First-principles data

Calculations on rhombohedral Cd$_3$BeTe$_4$ in #160 with SevenNet-l3i5 (machine-learned potential) yield a heat of formation of -0.39 eV atom⁻¹.